Simulation summary

According to r2SCAN+rVV10, triclinic C$_{28}$H$_{24}$N$_{2}$S$_{2}$ [P-1] has a m$_{e}$* of 4.30 m_0.
According to r2SCAN meta-GGA, orthorhombic Lu$_{2}$BaO$_{4}$ [Pnma] has an electron DOS effective mass of 0.68 m_0, an effective density of states in the conduction band at 300 K of 1.4e+19 cm^-3, an energy distance from the lowest conduction band to the next of 0.42 eV, a m$_{h}$ of 2.8 m_0, a density of states effective mass of holes of 3.4 m_0 and a N$_{v}$ at 300 K of 1.6e+20 cm^-3.